Calculated properties

r²SCAN+rVV10 predicts that P63/mmc Re(10-11) on Fdd2 TiP2S6(100) (remark: this method failed a lab check: work of separation) has a W_sep of 3.53 J m-2.